Co₃FeHf₂ (No. 166) | r²SCAN | electric field gradient V_zz at Hf 1.96 ×10²¹ V/m² | asymmetry parameter η of the Hf EFG tensor 0.00 | Hf NQCC (absolute value) 160 MHz | frequency of the uppermost Hf NQR line 34.3 MHz | electric field gradient V_zz at Fe -1.34 ×10²¹ V/m² | asymmetry parameter η of the Fe EFG tensor 0.00
C₁₂H₂₃PSe (No. 2) | r²SCAN+rVV10 | electric field gradient V_zz at P 1.79 ×10²¹ V/m² | asymmetry parameter η of the P EFG tensor 0.49 | electric field gradient V_zz at Se 49.3 ×10²¹ V/m² | asymmetry parameter η of the Se EFG tensor 0.07